compound & symmetry & functional & result \\
\hline
monoclinic Cl2 F4 Re1 Tl2 & C2/m, #12 & r2SCAN+rVV10 & electron effective mass in a direction tilted 16 degrees from the a axis 4.4 m_0; electron m* at 16° relative to the a–b plane normal 13 m_0; conduction-band effective mass along b 17 m_0 \\
Li2Mn3RhO8 & C2/m & r2SCAN+U & effective mass of conduction electrons along a direction inclined 3° to the reciprocal lattice vector a* 0.77 m_0; conduction-band effective mass along b 0.98 m_0; electron effective mass in a direction tilted 3 degrees from the c axis 1.0 m_0 \\